We ran harmonic transition-state theory on rev-vdW-DF2 on CH₃C(CH₃)OH* dissociation to CH₃C(CH₂)OH* + H* at the (0001) surface of ruthenium (remark: this method missed its lab check on barriers) and found that its log10(k_f/s⁻¹) at 200 °C is 9.2, its log10(k_f/s⁻¹) at 300 °C is 9.9, its log10(k_f/s⁻¹) at 400 °C is 10.4 and its lg(k_rev/s⁻¹) at 300 °C, site-normalised, unit coverages is 4.3.
We ran harmonic transition-state theory on rev-vdW-DF2 on *MoOCl₄ + *Al → *MoOCl₃ + *AlCl on Mo(110) (remark: this method missed its lab check on barriers; the barrier may be too low, as DFT didn't follow the whole path; no saddle was found on the path) and found that its log10 of the forward rate constant in site⁻¹ s⁻¹ at 200 °C and unit coverages is 12.5, its log10 of the forward rate constant in site⁻¹ s⁻¹ at 300 °C and unit coverages is 12.7, its log10 of the forward rate constant in site⁻¹ s⁻¹ at 400 °C and unit coverages is 12.8 and its lg(k_rev/s⁻¹) at 300 °C, site-normalised, unit coverages is 6.0.